Compound & Symmetry & Functional & Result & experimental value \\
\hline
I & I41/amd & PBE & formation energy 0.12 eV/atom & - \\
CaNaC₂N & Cm, monoclinic & PBEsol & calculated least direct gap 2.71 eV & - \\
SnBaLi₂S₄ & I4̄2m, tetragonal & r2SCAN & electronic permittivity by r2SCAN 4.57 & - \\
BeLi₃F₅ & P4/nmm, tetragonal & r2SCAN & volume 9.2 Å³/atom & - \\
Lu4B2O9 & P21/c & HSE06 & volume 11.4 Å³/atom & - \\
Tl₂Hg₂Ba & P4₂/mnm, tetragonal & r2SCAN & density 10.32 g/cm³; energy above competing phases -11 meV/atom; cohesive energy 1.82 eV/atom; states at Fermi level 0.42 per eV per atom & - \\
OsSn2 & Fm-3m & PBE & net magnetic moment 0.00 μB/atom & - \\
LuSiF₇ & P2₁, monoclinic & r2SCAN & volume 12.0 Å³/atom & - \\
Al₄Si₂C₅ & R3̄m, rhombohedral & PBE & bulk modulus 174 GPa & - \\
Zr₂B₂Bi & P6̄m2, hexagonal & r2SCAN & density 8.75 g/cm³; energy above competing phases 144 meV/atom; cohesive energy 5.89 eV/atom; states at Fermi level 0.39 per eV per atom & - \\
TlYTe2 & I4/mcm & r2SCAN & density 6.31 g/cm³; energy above competing phases 226 meV/atom; cohesive energy 3.72 eV/atom & TlYTe2 (α-NaFeO2 type, R-3m): density 6.49 g/cm³ (X-ray density) \\
Zr₃Hf₂Sb₃ & P6₃/mcm, hexagonal & r2SCAN & volume 22.2 Å³/atom & - \\